{"compound": "O vacancy near the SiO2/4H-SiC(11-20) interface", "system": "2.2 Å into the amorphous SiO2 from interface 2, at a site bonded to 2 Si", "method": "r²SCAN", "remark": "one site in one model; shallow levels aren't counted", "q (stable for all EF in the 4H-SiC gap) [e]": 0.00}